DFT results

formula, symmetry, system, method, remark, result
La4PdNi, P4/mcc, "(101) surface, 9.5 Å film", HSE, -, E_vac − EF 2.76 eV
Sr2NiCuSb2, P-6m2, -, HSE, doubtful, DOS within ~0.4 eV of EF 0.260 states/eV per atom
YSb4Te7, P-3m1, "point defect Nb_Sb (6-fold site), 1-in-12 replacement", GGA-PBEsol, -, DOS within ~0.4 eV of EF 0.562 states/eV per atom
Sc4SbBi3, P2/c, "(110) surface, 10.6 Å film", PET-MAD-S 1.6 (machine-learned potential), -, surface energy σ 0.78 J/m2